orthorhombic Fe3Ni intermetallic [Cmmm, No. 65], (010) slab, 3.9 Å thick film / PBEsol / nearest-neighbor distance averaged over all atoms 2.375 angstrom / geometric slab thickness excluding atomic radii 1.914 angstrom / closest atom–atom distance 2.327 angstrom
cubic ruthenium oxide (RuO2) [Pa-3, No. 205], (110) slab, 6.8 Å thick film / PBEsol / nearest-neighbor distance averaged over all atoms 1.888 angstrom / geometric slab thickness excluding atomic radii 6.561 angstrom / closest atom–atom distance 1.851 angstrom
tetragonal RuPb2 intermetallic [P42/mnm, No. 136], (100) slab, 16.8 Å thick film / PBEsol / nearest-neighbor distance averaged over all atoms 2.660 angstrom / geometric slab thickness excluding atomic radii 15.00 angstrom / closest atom–atom distance 2.586 angstrom
rhombohedral ordered Cd0.5Hg0.5S0.5Se0.5(11-20) [R3m, No. 160], 8.5 Å thick film / r2SCAN / nearest-neighbor distance averaged over all atoms 2.521 angstrom / geometric slab thickness excluding atomic radii 6.948 angstrom / closest atom–atom distance 2.471 angstrom
monoclinic ordered HfGe0.5Si1.5(100) [C2, No. 5], 4.4 Å thick film / PBEsol / nearest-neighbor distance averaged over all atoms 2.502 angstrom / geometric slab thickness excluding atomic radii 2.466 angstrom / closest atom–atom distance 2.421 angstrom
orthorhombic Hf3C2N(001) [Immm, No. 71], 4.8 Å thick film / PBEsol / nearest-neighbor distance averaged over all atoms 2.237 angstrom / geometric slab thickness excluding atomic radii 3.182 angstrom / closest atom–atom distance 2.205 angstrom
monoclinic ordered RuGe0.5Si0.5(100) [P21, No. 4], 4.8 Å thick film / PBEsol / nearest-neighbor distance averaged over all atoms 2.420 angstrom / geometric slab thickness excluding atomic radii 3.280 angstrom / closest atom–atom distance 2.368 angstrom
Fe2CoPd [P4/mmm], (110) surface, 5.7 Å film / PBEsol / nearest-neighbor distance averaged over all atoms 2.429 angstrom / geometric slab thickness excluding atomic radii 3.872 angstrom / closest atom–atom distance 2.337 angstrom
rhombohedral ordered Cd0.6Zn0.4S0.6Se0.4(11-20) [R3m, No. 160], 8.1 Å thick film / r2SCAN / nearest-neighbor distance averaged over all atoms 2.407 angstrom / geometric slab thickness excluding atomic radii 6.968 angstrom / closest atom–atom distance 2.256 angstrom
monoclinic NiCu intermetallic [C2/m, No. 12], (100) slab, 12.1 Å thick film / PBEsol / nearest-neighbor distance averaged over all atoms 2.436 angstrom / geometric slab thickness excluding atomic radii 10.19 angstrom / closest atom–atom distance 2.397 angstrom
In2TeS [Pmn21], (100) surface, 8.5 Å film / PBE / nearest-neighbor distance averaged over all atoms 2.576 angstrom / geometric slab thickness excluding atomic radii 7.473 angstrom / closest atom–atom distance 2.417 angstrom
rhombohedral ordered AlP0.5As0.5(11-20) [R3m, No. 160], 3.9 Å thick film / r2SCAN / nearest-neighbor distance averaged over all atoms 2.315 angstrom / geometric slab thickness excluding atomic radii 2.508 angstrom / closest atom–atom distance 2.281 angstrom